formula, symmetry, system, method, γ_surf [J/m2]
La4PtO8, Cmmm, (112) surface, r2SCAN+U+rVV10, 1.03
orthorhombic CuGa2Lu(010) surface, Cmcm, -, r²SCAN, 1.09
InAlBi2, I-42d, (110) surface, PBEsol, 0.39
UAl4, Imma, (001) surface, r²SCAN, 1.39